Computed values

Formula  Space group  System  Method  Remark  Surface energy [J m-2]
Tl$_{2}$BeSiTe$_{4}$  I$\bar{4}$2m  (100)-oriented surface, 12.5 Å thick layer  DFT-LDA  doubtful: it includes the strain energy of another functional's geometry  0.32
HgGa4P4Se  R3m  (11-20) surface, 5.8 Å film  DFT (PBEsol)  -  0.72